DFT results

With r2SCAN+rVV10, we obtain for a neutral W-on-Mn antisite in WCrMn4 (F-43m) (24-atom cell) (remark: doubtful) a DOS within ~0.4 eV of EF of 1.021 states/eV per atom, a spin polarisation of the electronic states near the Fermi level of 15.42 %, a total magnetization of the cell of 19.79 μ_B and a max. atomic spin moment ms of 2.287 μ_B.
Calculations on V_{Mo}^× (site 1 of 3) in TiMo3C2N2 (P3m1, no. 156) (32-atom supercell) with DFT (PBEsol) (remark: doubtful) yield a total magnetization of the cell of 0.175 μ_B.